B1 neodymium monosulfide (-1.2% axial strain in the [001] direction) was studied in CHGNet 0.3.0 (machine-learned potential) (remark: without LO-TO splitting), where its highest optical phonon frequency at Γ equals 192 cm^-1.

Within GGA-PBEsol, CrCdSTe (space group P3m1) (+0.5% axial strain in the [1-100] direction) is found to have an average transverse strain of -0.177 %.

Within LDA, Pb2SnGe (space group P-4m2) is found to have a volume of 32 Å³ per atom.

Within PET-OMat-S+D3(BJ) (machine-learned potential), Hg2ZnTe3 (space group C2) is found to have a Voigt–Reuss–Hill shear modulus of 17.00 GPa, an E_Hill of 43.74 GPa, a Poisson's ratio (Hill) of 0.286, a longitudinal sound speed in the polycrystalline material of 2.641 km/s, a shear sound speed (polycrystalline) of 1.445 km/s and a Debye characteristic temperature from elastic data of 156.4 K.

Within GGA-PBE, CdZn4S5 (space group I-4m2) (remark: without LO-TO splitting) is found to have a highest optical phonon frequency at Γ of 334 cm^-1.

Within GGA-PBE, In2AuP3 (space group P3m1) (remark: doubtful: it includes the strain energy of another functional's geometry) is found to have a formation energy per atom of 0.0 eV per atom.

Within GGA-PBE, LuAlSn (space group Imma) is found to have a formation energy per atom of -0.3 eV per atom.

FeCoGa2 (space group P4/mmm) was studied in GGA-PBE, where its magnetic moment per atom equals 0.1 μB per atom.

Within GGA-PBE, SiGe (space group Pmma) (+2.4% uniaxial strain along [001]) is found to have a volume of 22 Å³ per atom.

Within GGA-PBEsol, a two-dimensional structure of HfZrSe4 is found to have a calculated direct band gap of 0.348 eV.

Within GGA-PBE, HfZrCSe (space group R3m) ((0001) biaxial strain, ε = -2.4%) (remark: doubtful: the smearing may have much effect on the result) is found to have a DOS at E_F of 0.324 states/eV per atom.

Within GGA-PBE, LuTaO4 (space group P2/c) (+3% biaxial strain in the (001) plane) (remark: doubtful) is found to have a strain-induced change in total energy of 16.68 meV atom⁻¹.

TaCoRe (space group P3m1) was studied in GGA-PBE, where its volume equals 15 Å³ per atom.

Within GGA-PBE, La2SbF2Cl (space group P4mm) (remark: doubtful: the gap is so narrow that the bands may be inverted) is found to have a hole eff. mass (directional harmonic avg.) of 0.233 mₑ.

wurtzite CdSe (space group P63mc) (-1% uniaxial strain along [0001]) was studied in GGA-PBE, where its calculated direct band gap equals 0.556 eV. Experimentally, unstrained CdSe (hexagonal, P63mc) has a band gap of 1.74 eV.

SiO2 (silica) (space group Cc) ([010] axis strained by -3.6%, remaining dimensions unchanged) was studied in r²SCAN (remark: doubtful), where its hole eff. mass (directional harmonic avg.) equals 2.531 mₑ.

CdHgSeTe (space group P3m1) was studied in GGA-PBE, where its compression modulus equals 38 GPa.

TiNbGe2 (space group Pmm2) was studied in LDA+SOC, where its calculated band-gap energy equals 0.0 eV.

TiIrCo2Si4 (space group Pm) was studied in GGA-PBE, where its density of electronic states g(E) within roughly 0.2 eV on either side of the Fermi level equals 0.708 states/eV per atom.

Within GGA-PBE, Mo4S2SeTe5 (space group Pm) is found to have a hole eff. mass (directional harmonic avg.) of 1.284 mₑ.

PdPtSTe (space group Pmm2) was studied in SevenNet-0 (machine-learned potential), where its volume equals 23 Å³ per atom.

Ga4Al3As7 (space group R3m) was studied in GFN1-xTB (tight binding), where its volume equals 23 Å³ per atom.

InGa2AlSe4 (space group P3m1) ((0001) biaxial strain, ε = +2%) was studied in PBE+D3(BJ), where its a-axis length equals 3.896 Å, its c-axis length equals 32.07 Å, its theoretical density equals 4.703 g cm⁻³, its ⟨d_NN⟩ equals 2.529 Å, its shortest In–X distance (X in the first shell) equals 2.623 Å and its longest In–X distance (X = first-shell neighbor) equals 2.659 Å.

rock-salt zirconium nitride (space group Fm-3m) ((001)-plane biaxial strain: +2.4%, cell clamped out of plane) was studied in WC, where its lowest zone-center optical phonon frequency (negative if imaginary) equals 421.8 cm^-1.

InGa3B2N6 (space group P3m1) was studied in GGA-PBE, where its electron effective mass equals 0.33 mₑ.

Within PW91, InGaSb2 (space group P3m1) (remark: without LO-TO splitting) is found to have a highest optical phonon frequency at Γ of 197 cm^-1.

TaNb2P3 (space group Imm2) (shear strain of +0.75% between the [010] and [100] directions) was studied in GGA-PBEsol, where its strain-induced change in total energy equals 0.550 meV atom⁻¹ and its tangential stress equals 1.520 GPa.

Co3NiSi8 (space group Pmmm) was studied in GGA-PBE, where its volume equals 13 Å³ per atom.

Within GGA-PBE, Ga3NPAs (space group P3m1) (remark: doubtful: it includes the strain energy of another functional's geometry) is found to have a formation energy per atom of -0.1 eV per atom.

PbTe (lead telluride) (space group P63/mmc) was studied in GGA-PBE, where its a-axis length equals 4.570 Å, its c-axis length equals 7.964 Å, its theoretical density equals 7.720 g cm⁻³, its ⟨d_NN⟩ equals 3.305 Å, its shortest Pb–X distance (X in the first shell) equals 3.305 Å and its longest Pb–X distance (X = first-shell neighbor) equals 3.305 Å. In experiments on PbTe (altaite, Fm-3m), the density is 8.16 g/cm³ (293 K).

FeCo2Mn (space group Pmmm) was studied in PET-OMat-S (machine-learned potential), where its volume equals 11 Å³ per atom.

Within LDA, Pb4SSeTe2 (space group C2/m) (+1.5% uniaxial strain along [100], other dimensions held) (remark: doubtful: the gap is so narrow that the bands may be inverted) is found to have a hole eff. mass (directional harmonic avg.) of 0.096 mₑ.